First-principles data

1. La₂Be₂GaGe (P6₃mc, no. 186): r2SCAN energy of formation -0.54 eV/atom
2. BaCo2O3 (Cmc21): r2SCAN+U energy of formation -1.79 eV/atom